HSE06 run on MgCdS2 (Pmc21), (010) surface, 7.0 Å film finished: calculated E_g^dir = 3.459 eV
HSEsol run on Cd3Zn2S2Se3 (11-20) surface (R3m), 8.2 Å film finished: calculated E_g^dir = 2.510 eV
PBEsol run on CdHg4Te5 (100) surface (I-4m2), 9.2 Å film finished: calculated E_g^dir = 0.681 eV; vs measured: bulk Hg0.8Cd0.2Te (alloy, F-43m): band gap 0.16 eV (298 K, optical absorption)
HSE06 run on TlF (010) surface (Pmmn), 4.4 Å film finished: calculated E_g^dir = 4.823 eV
HSE06 run on SrCa3Ge2 (110) surface (Pmc2_1), 8.5 Å film finished: calculated E_g^dir = 0.424 eV
GW (G0W0 from r²SCAN) run on Ge3Si (Pmm2) finished: calculated E_g^dir = 0.787 eV
HSE06 run on MgZn2SSe2 (11-20) surface (P3m1), 6.0 Å film finished: calculated E_g^dir = 3.305 eV
HSE06 run on RbAu2PSe4 (010) surface (I222), 16.0 Å film finished: calculated E_g^dir = 2.533 eV
HSE06 run on FrLuSe2 (R-3m) finished: calculated E_g^dir = 2.819 eV
HSE06 run on KTlI2 (R-3m) finished: calculated E_g^dir = 3.817 eV
HSE06 run on Ba2CaMoO6 (C2/m), (010) surface, 11.7 Å film finished: calculated E_g^dir = 3.575 eV
HSE06 run on GaAlCl4 (001) surface (P2_1/c), 14.1 Å film finished: calculated E_g^dir = 5.337 eV
LAK run on SrAuP (11-20) surface (P6_3/mmc), 6.5 Å film finished: calculated E_g^dir = 0.334 eV
HSE06 run on TiRhAs, slab model of the (110) surface, about 8 Å thick (on the ordered crystal's own axes), with Sb for the outermost As finished: calculated E_g^dir = 0.433 eV
HSE06+D3(BJ) run on Pt3TeS5 (Cm), two-dimensional (2D) nanosheet, 2 layers finished: calculated E_g^dir = 1.300 eV
HSE06 run on Cs2AsF5 (100) surface (I4mm), 6.6 Å film finished: calculated E_g^dir = 6.067 eV